DFT results

Calculations on aniline adsorbed on amorphous HfO2 with 6.7 OH per nm² (1.19 nm² cell) with HSE06-D3(BJ)//r²SCAN+rVV10 (remark: not checked against measurements; one patch of a glass that a learned potential made) yield a non-dissociative adsorption energy (negative if bound) of -1.54 eV. Calculations on the gas-phase reaction SnMe(NMe2)3 + HF → SnMeF(NMe2)2 + HNMe2 with transition-state theory on ωB97M(2)//PBE0-D3(BJ) (remark: not checked against measurements; the reactants first form a complex; the barrier from the reactants' complex may be much higher) yield a log10(k_obs/s⁻¹) under pseudo-first-order conditions, 100 Pa co-reactant, 400 °C of 6.7.